Simulation summary

1. the gas-phase dissociative ionization e⁻ + Ni(dmap) → Ni + dmap⁺ (rearranged) + 2 e⁻, dmap: 1-dimethylamino-2-propoxo: PBE0-D3(BJ)//ωB97X-D3(BJ) (remark: not checked against measurements; the double hybrid and the other functionals disagree) thermochemical reaction threshold ΔE(0 K) 8.39 eV